DFT results

Q: What does a learned potential give for amorphous SiTiYO$_{x}$ (Si:Ti:Y = 88:7:5)?
A: The specific mass is 2.339 g/cc, the number density n is 65.333 atoms/nm³ and the average cation coordination number is 4.109.

Task: estimate the r2SCAN+rVV10 result for amorphous Ge–Sb–Se (49 at.% Ge, 12 at.% Sb and 39 at.% Se) (remark: a learned potential made the glass).
Answer: specific mass 5.05 g/cc